First-principles data

Formula & Symmetry & System & Functional & Remark & Result \\
\hline
ordered In$_{0.25}$Ga$_{0.75}$Te$_{0.25}$Se$_{0.75}$ & P3m1 & neutral In on the Te site (InTe), 32-atom simulation cell & r2SCAN+D3(BJ) & doubtful: the moment doesn't fit the electron count, so bands are partly filled on this k-mesh & computed E$_{gap}$ (HOMO-LUMO) 0.000 eV \\
MgGaAs & C2 & (1 0 0) surface, 3.7-Å-thick slab & HSE12s & doubtful: it includes the strain energy of another functional's geometry & surface energy γ 0.48 J m⁻² \\
Cu5Ge & C2/m & (100) surface, 7.6 Å film & HSE12s & doubtful & DOS within ~0.2 eV of E$_F$ 0.196 states/eV per atom \\
BaAl$_2$S$_2$Se$_2$ & Cccm & As substituting for Se (AsSe), 6.25% As doping & r2SCANh & - & computed largest energy gap near the Fermi level 2.462 eV; computed E$_{gap}$ (HOMO-LUMO) 1.436 eV; total spin magnetic moment of the cell 1 Bohr magnetons; largest atomic spin magnetic moment 0.422 Bohr magnetons \\
Pt2SSe3 & - & sheet & r²SCAN & - & computed largest energy gap near the Fermi level 1.676 eV; computed E$_{gap}$ (HOMO-LUMO) 1.676 eV \\
CoTeBr & Pmmn & - & PBEsol+SOC & - & magnetic moment 0.00 μ_B/atom \\
Cd4Hg4S5Te3 & Pm & neutral Hg vacancy (site 2 of 4), 32-atom cell, from the pure elements & HSE & doubtful: it includes the strain energy of another functional's geometry & E$_f$ 2.08 eV \\
Ru$_2$PtNiAl$_4$ & R$\bar{3}$m & - & r²SCAN & - & DOS within ~0.4 eV of E$_F$ 0.354 states/eV per atom \\
CoNi2Al2 & I4/mmm & (001) surface, 14.4 Å film & r²SCAN & - & average nearest-neighbor distance 2.419 Å; distance between the top and bottom atomic planes of the slab 12.86 Å; minimum distance between any two atoms 2.400 Å \\
LuAg5 & C2/m & - & SOGGA & - & DOS within ~0.4 eV of E$_F$ 0.378 states/eV per atom \\
FePtPd$_2$Ni$_{12}$ & Pmm2 & neutral Pt on the Ni site (PtNi) (site 4 of 8), 32-atom simulation cell & optPBE-vdW & - & DOS within ~0.4 eV of E$_F$ 1.438 states/eV per atom; spin polarization ratio near the Fermi energy -57.87 %; largest atomic spin magnetic moment 2.852 Bohr magnetons \\
LaCrS$_3$ & Pnma & - & GAM & - & magnetic moment 0.60 μ_B/atom \\
CoPTe & Pbca & - & r2SCAN+rVV10 & - & volume per atom 16.7 Å³/atom \\
Sc$_5$Co & C2/m & (1 0 0) surface, 5.1-Å-thick slab & HSEsol & doubtful: it includes the strain energy of another functional's geometry & surface energy γ 1.25 J m⁻² \\
Ga$_6$AlN$_7$ & R3m & Ge substituting for Ga (GeGa) (site 5 of 6), 16.7% Ge doping & r²SCAN & - & lattice parameter along the a axis 3.202 Å; length of lattice vector c 54.10 Å; avg. dopant–NN distance (4 neighbors) 1.938 Å; volumetric strain based on volume per atom 1.791 % \\
BaGe$_7$P$_{12}$ & R$\bar{3}$ & - & SG4 & - & E$_{form}$ -0.18 eV/atom \\
Ti5Si4 & P41212 & Ge substituting for Si (site 2 of 2), 1 in 16 & HSE & - & DOS within ~0.4 eV of E$_F$ 0.441 states/eV per atom \\
BaPdSb$_2$ & P2$_1$/m & neutral missing Pd atom (VPd), pure-element reservoirs, 32-atom supercell & r²SCAN & - & E$_f$ 1.37 eV \\
Sr$_2$P & Fd$\bar{3}$m & (0 0 1) surface, 6.2-Å-thick slab & optB88-vdW & doubtful: it includes the strain energy of another functional's geometry & surface energy γ 0.50 J m⁻² \\
SnH$_2$F$_2$ & P2$_1$ & nanosheet, number of layers: 2 & r2SCAN-L & doubtful & conduction-band effective mass 1.95 m_e \\
low-cristobalite AlPO$_4$ & - & Pb substituting for Al (PbAl), 1 out of 4 & MACE-MPA-0+D3(BJ) (machine-learned potential) & - & substitution energy 6.17 eV \\
B2Mg2Rh5Zn & P4/mbm, tetragonal & Cd-on-Mg substitution, 1 in 8 & r²SCAN & - & lattice parameter along the a axis 9.352 Å; length of lattice vector c 2.908 Å; avg. dopant–NN distance (15 neighbors) 2.860 Å; volumetric strain based on volume per atom 0.473 % \\
PbGe$_{11}$O$_{16}$ & C222 & - & HSE & - & computed band gap 1.75 eV \\
CaAu$_3$Al$_7$ & R$\bar{3}$c & - & SG4 & - & DOS within ~0.4 eV of E$_F$ 0.343 states/eV per atom \\
TiNbSi$_2$As$_2$ & P4mm & neutral missing As atom (VAs) (next to 4 As, 4 Nb and 1 Ti), 24-atom simulation cell & SCAN & - & DOS within ~0.4 eV of E$_F$ 0.387 states/eV per atom \\
CoNi$_2$Sb & P4/mmm & - & GGA-PBEsol & - & DOS within ~0.4 eV of E$_F$ 0.898 states/eV per atom; Voigt–Reuss–Hill shear modulus 94.64 GPa; Young's modulus (Voigt–Reuss–Hill average) 245.9 GPa; C$_{11}$ 312.6 GPa; C$_{12}$ 154.1 GPa; C$_{13}$ 148.0 GPa \\
Fe$_3$Co$_4$Ge$_2$ & P$\bar{3}$m1 & - & GGA-PBEsol & - & magnetic moment 1.39 μ_B/atom \\
Sc$_3$RuAl$_2$ & P4/mmm & Fe substituting for Ru (FeRu), 1 out of 4 & vdW-DF-cx & - & DOS within ~0.4 eV of E$_F$ 0.426 states/eV per atom \\
NiAg$_8$ & I4/mmm & (1 1 0) surface, 6.0-Å-thick slab & r²SCAN & - & DOS within ~0.2 eV of E$_F$ 0.379 states/eV per atom \\
Ca$_3$Nb$_3$Ir$_6$AlZn$_2$ & F222 & - & GGA-PBEsol & - & E$_{form}$ -0.43 eV/atom \\
Rb$_2$CrCl$_4$ & I4/mmm & (1 0 0) surface, 12.4-Å-thick slab & TM & - & workfunction 3.35 eV \\
V3Mn2Co & P4/mmm & (110) surface, 8.1 Å film & optPBE-vdW & - & magnetic moment 0.06 μ_B/atom \\